The point defect Cu$_{Ge}$ in alpha-GeTe was studied in r2SCAN+rVV10, where its closest copper–tellurium distance, charge state -1 equals 2.51 Å and its Δr(Cu) from the lattice site, q = -1 equals 1.05 Å. The point defect Cu$_{i}$ in rhombohedral Sb$_2$Te$_3$ was studied in DD-RSH-CAM, where its closest copper–tellurium distance, charge state +1 equals 2.58 Å. The point defect Cu$_{i}$ in trigonal Te was studied in hybrid DFT (HSE06), where its closest copper–tellurium distance, charge state +1 equals 2.61 Å.